| Crystal | Space group | Method | net magnetization [Bohr magnetons per atom] |
|---|---|---|---|
| LiCuRhF6 | No. 15 | r2SCAN+U | 0.0 |
| CsHgPuS3 | Cmcm | r2SCAN+rVV10 | 0.8 |
| Ti5SnSi2 | No. 140 | r2SCAN meta-GGA | 0.0 |
| MgMoF5 | No. 14 | r2SCAN+U | 0.4 |
| CuFeAlSe4 | No. 91 | r2SCAN meta-GGA | 0.0 |
| Bi3B6O14 | No. 1 | r2SCAN meta-GGA | 0.0 |
| ZrTi2Au | P42/mmc | r2SCAN meta-GGA | 0.0 |
| Co4AuSe8 | No. 216 | r2SCAN meta-GGA | 0.0 |
| NiRhPt2 | No. 139 | r2SCAN meta-GGA | 0.6 |
| Y8C3Te2 | C2/m | r2SCAN meta-GGA | 0.2 |
| BaBiCoO4 | No. 2 | r2SCAN+U | 0.0 |
| C26H32N10NiS2 | No. 2 | r2SCAN+rVV10 | 0.0 |
| Zr9Co7In14 | No. 225 | r2SCAN meta-GGA | 0.1 |
| NiPd5Zn4 | No. 123 | r2SCAN meta-GGA | 0.0 |
| BaLu2CoO5 | Pnma | r2SCAN+U | 0.0 |
| V2Ru5AlB2 | No. 127 | r2SCAN meta-GGA | 0.0 |
| CeU2S5 | No. 33 | r2SCAN meta-GGA | 0.8 |
| Li3Cu2FeO6 | C2/m | r2SCAN+U | 0.0 |
| Sr2CuO2(CO3) | No. 87 | r2SCAN+U | 0.0 |
| Fe2VCl8 | No. 12 | r2SCAN+U+rVV10 | 0.0 |
| CrVO4 | P21 | r2SCAN+U | 0.5 |
| Fr2MnBr4 | P21/m | r2SCAN+U+rVV10 | 0.0 |
| NiCu | No. 141 | r2SCAN meta-GGA | 0.2 |
| FeCoIrAl | No. 216 | r2SCAN meta-GGA | 1.2 |
| Ba3CoMn2O9 | No. 12 | r2SCAN+U | 0.0 |
| ZnFeO(AsO4) | No. 19 | r2SCAN+U | 0.0 |
| CrPd6Te2 | No. 107 | r2SCAN meta-GGA | 0.0 |
| Sr3CuFe2O8 | No. 25 | r2SCAN+U | 0.0 |
| PdGaCrO6 | No. 102 | r2SCAN meta-GGA | 0.0 |
| Li2AmSiO4 | No. 121 | r2SCAN meta-GGA | 0.9 |
| Ca2ZrWO6 | P21/c | r2SCAN+U | 0.0 |
| CeAm2N3 | No. 71 | r2SCAN meta-GGA | 2.2 |